## CaGePN3 (Pna21)
DFT (r2SCAN) results
net spin moment: 0.0 Bohr magnetons per atom

## Ca2MnVO4 (calcium manganese vanadium oxide) (P2/m)
r²SCAN+U results
net spin moment: 0.0 Bohr magnetons per atom

## TlPm4Se3 (I4/mmm)
r²SCAN+rVV10 results
remark: 4f moments left out
net spin moment: 0.0 Bohr magnetons per atom

## Sr-Mo-Al compound Sr3Mo2Al3 (Amm2)
DFT (r2SCAN) results
net spin moment: 0.0 Bohr magnetons per atom